First-principles data

Mn2OsC6N6 (space group #162)
functional: DFT-r2SCAN
shear modulus: 29 GPa
Young's modulus: 77 GPa

Rh2CoO4 (space group #227)
functional: r2SCAN+U
shear modulus: 61 GPa
Young's modulus: 167 GPa

TbNaGeO4 (space group #62)
functional: DFT-r2SCAN
shear modulus: 47 GPa
Young's modulus: 122 GPa

Nb2MnBa3O9 (space group #164)
functional: r2SCAN+U
shear modulus: 77 GPa
Young's modulus: 197 GPa